DFT results

When a single Cu self-adatom on Cu(100) under 3% biaxial tension is calculated with transition-state theory on RPBE with r²SCAN+rVV10's prefactor (remark: not checked against measurements; the prefactor is assumed, and may be tenfold off), the exchange rate per path with a surface atom at 25 °C is 4800 s⁻¹, the exchange rate per path with a surface atom at 100 °C is 300000 s⁻¹, the exchange rate per path with a surface atom at 250 °C is 3.3e+07 s⁻¹ and the exchange rate per path with a surface atom at 400 °C is 4.4e+08 s⁻¹.